Simulation summary

the reaction HMe-amd* → Me-amd* + H* on Al/Sc-terminated Al3Sc(111) (HMe-amd: N,N'-dimethylacetamidine, Me-amd: N,N'-dimethylacetamidinate) was studied in optB88-vdW//rev-vdW-DF2 (remark: not checked against measurements), where its ΔE of reaction with adsorbates at infinite separation equals -0.60 eV. Within harmonic transition-state theory on optB88-vdW//rev-vdW-DF2, the reaction RhCp(CO)2* + O* → Rh(cyclo[CCHCHCHCH])(CO)2* + OH* on Rh(111) (remark: the same calculation in rev-vdW-DF2 missed its lab check on barriers; a ligand is bound by another atom than usual) is found to have a lg(k_rev/s⁻¹) at 300 °C, site-normalised, unit coverages of 1.3. Within HSE06 on r²SCAN geometries, a hydroxyl's H at interstitial H (charge +1) in amorphous mixed oxide of indium, gallium and zinc in the atomic proportions 2:2:1 (remark: such values missed their lab check, which had only other elements; a learned potential made the glass; some sites include a lasting rearrangement of the glass) is found to have a mean magnitude of the ²H quadrupolar coupling constant C_Q over the 3 sites whose O is bonded to 2 In and 1 Ga of 0.258 MHz, a mean magnitude of the ²H quadrupolar coupling constant C_Q over the 4 sites whose O is bonded to 2 In and 1 Zn of 0.242 MHz, a size of the quadrupole coupling C_Q of ²H (mean over the 3 sites where its O is bonded to 3 In) of 0.219 MHz, a mean magnitude of the ²H quadrupolar coupling constant C_Q over the 5 sites whose O is bonded to 1 In and 1 Ga of 0.179 MHz, a size of the quadrupole coupling C_Q of ²H (mean over the 4 sites where its O is bonded to 1 In, 1 Ga and 1 Zn) of 0.266 MHz and a mean magnitude of the ²H quadrupolar coupling constant C_Q over the 3 sites whose O is bonded to 1 In and 1 Zn of 0.250 MHz. Within RPBE on rescaled r²SCAN geometries, an isolated [010] wire in vacuum, 0.43 nm in diameter, of NiSi (Pnma) (4 atoms per unit cell, composition Ni2Si2) (remark: not checked against measurements) is found to have a formation energy per atom relative to the parent bulk crystal at 0 K of 1.307 eV per atom and an excess energy per unit nominal surface area at 0 K of 1.82 J/m². Within CCSD(T)//PBE0-D3(BJ), the gas-phase reaction SnH3(tBu) → SnH3 + tBu is found to have a bond dissociation enthalpy, ΔH_298 of 254.3 kJ/mol. F⁻-induced Y–O bond scission in the Y2O3 model cluster Y(OH)F(H2O)-OY(OH)2(H2O) in water (3 additional explicit water molecules, 1 M etchant, pathway in which the metal first binds the incoming group) was studied in ωB97M-V/SMD//B3LYP-D4 (remark: this method missed its lab check; includes the metal's uptake of water; the metal may hold too few waters; forms with a further bridge, which can be much lower, were left out), where its ΔE_elec of the reactant complex vs. separated reactants equals -124.2 kJ/mol, its electronic energy of the Y–F bond-forming first transition state with respect to the separated reactants equals -112.6 kJ/mol, its INT electronic energy vs. separated reactants (non-water ligand added to metal, target bond unbroken) equals -169.0 kJ/mol, its electronic energy of the yttrium–oxygen bond cleavage transition state (TS2) referenced to the infinitely separated reactants equals -126.7 kJ/mol and its electronic energy of the product complex relative to the isolated reactants equals -127.0 kJ/mol. the aqueous reaction HCl + Ge(OH)2(SiH3)2 → GeCl(OH)2(SiH3) + SiH4 (undissociated molecules at 1 mol/L in pure water, no explicit solvent) was studied in ωB97M-V/SMD//B3LYP-D4 (remark: checked against only a few measurements), where its Gibbs free energy change for the reaction at 25 °C equals -79.7 kJ/mol and its reaction electronic energy equals -78.1 kJ/mol. CH3 adsorbed on Ir(211) (1.09 nm² surface supercell) was studied in rev-vdW-DF2, where its work function at an adsorbate density of 10.1 nm⁻² equals 4.83 eV, its Bader net charge per adsorbed species (mean) at 10.1/nm² equals -0.14 e, its work function at an adsorbate density of 11.0 nm⁻² equals 4.74 eV and its Bader net charge per adsorbed species (mean) at 11.0/nm² equals -0.14 e. Within HSE06-D3(BJ)//r²SCAN+rVV10, the reaction O-H* + Mo(PhEt)2 → O-Mo(PhEt)(PhEt·H)* (Mo(PhEt)2 = bis(ethylbenzene)molybdenum) at a full inhibitor layer of butylphosphonic acid (bound by BuPO3H2 + OH* → PC4H10O3* + H2O; 5.4 per nm²) on amorphous Al2O3 film surface with an areal OH density of 7.2/nm² (1.11 nm² surface unit cell) (remark: not checked against measurements; a surface atom is drawn up, over an unknown barrier; from a constrained structure, not a true saddle; one patch of a glass that a learned potential made; the reference layer relaxed to a lower form; the slab has a lower form) is found to have a transition-state energy referenced to the reactants at infinite separation of 15.50 eV and an E_TS(inhibited) − E_TS(uninhibited), each at its best site of 15.14 eV. F at the coincidence interface of Cu(111) with Ru(0001) (one solute atom per 0.72 nm², matched at 13:12 surface cells, rotated by 16.1°, Ru strained by -2.7% and -2.7%) was studied in GGA-PBEsol (remark: not checked against measurements; an idealized interface, with no sites tried inside the Ru), where its segregation energy at the preferred site with respect to the substitutional position in bulk Cu (negative = exothermic) equals -0.52 eV. the thermal ALD sequence of [W((CH3)3CN)2(N(CH3)2)2] and then SiH3CH3 for WSi2 growth on (112)-oriented tetragonal WSi2 terminated by silicon (doses: 10 Pa for 2 s then 100 Pa for 10 s, with 5 s purges) was studied in a mean-field microkinetic model on rev-vdW-DF2 (worse than guessing on published processes) (remark: this model missed its lab check; growth from the precursor alone may be false; the model has no sink for the precursor's carbon, so any that stays limits growth; saturation is unsure, as dense layers rebuild the surface; no growth of WSi2, with solid Si3N4 favoured; that may be false, as this functional puts deposition too far uphill; not yet steady), where its net growth per cycle of silicon at a deposition temperature of 300 °C equals 0.00 atoms/nm², its net growth per cycle of tungsten at a deposition temperature of 300 °C equals 0.00 atoms/nm², its net growth per cycle of silicon at a deposition temperature of 400 °C equals 0.0059 atoms/nm² and its net growth per cycle of tungsten at a deposition temperature of 400 °C equals 0.00 atoms/nm². Within TASK, H interstitial near the amorphous Al2O3/amorphous In3GaZn2O8 interface (depth of 2.5 Å in amorphous In3GaZn2O8 from interface 1, 1 O neighbor(s) in charge state +1, 1 O neighbor(s) in charge state -1) (remark: one site in one model; one charge is only metastable; the glass itself may hold the carrier; the H stays a proton, with its electrons on the stack's own atoms; the same calculation in HSE06 missed its lab check) is found to have a defect level (+1/-1) above E_V of a-In3GaZn2O8 of 2.29 eV. Within r²SCAN on r²SCAN+rVV10 geometries, a free-standing (100) slab of tetragonal (P42/nmc) HfO2 with 8 cation layers (orientation given for a 3.6 × 3.6 × 5.2 Å bulk cell, each surface carrying 2 adsorbed H2O per 37 Å²) (remark: the same calculation in r2SCAN+rVV10 missed its lab check) is found to have a γ_surf (mean of both faces, relative to the crystal and free H2O at 0 K) of 0.14 J/m². gaseous Zn(NiPr2) (name: (diisopropylamido)zinc) was studied in binary-encounter-Bethe (BEB) theory on Hartree-Fock orbitals with an ωB97M-V threshold (remark: not checked against measurements), where its σ_ion (total, electron impact, 8 eV) equals 0.149 Å², its σ_ion (total, electron impact, 10 eV) equals 0.765 Å², its σ_ion (total, electron impact, 12 eV) equals 1.43 Å², its σ_ion (total, electron impact, 15 eV) equals 3.16 Å², its σ_ion (total, electron impact, 20 eV) equals 7.57 Å² and its σ_ion (total, electron impact, 30 eV) equals 14.1 Å². A C atom (bonded to 2 H and 2 C; one of 2 alike) of intact adsorbed trimethyl(pyrrolidino)silane on uncovered (0001) face of ruthenium (adsorbate coverage of 0.99 per nm²) was studied in r²SCAN ΔSCF on r²SCAN+rVV10 geometries (remark: not checked against measurements), where its initial-state part of the C 1s shift (relative to C bonded to 2 H and 2 C in gaseous SiMe3(NC4H8), after adding the adsorbate-free surface's work function) equals 1.85 eV. Within B2GP-PLYP-D3(BJ)//ωB97X-D3(BJ), gaseous Zr(NEt2)4 (name: tetrakis(diethylamido)zirconium) (remark: not checked against measurements; more diffuse functions might bind the anion more; the ion is at best metastable) is found to have an adiabatic EA of -0.52 eV and an anion VDE of -0.15 eV.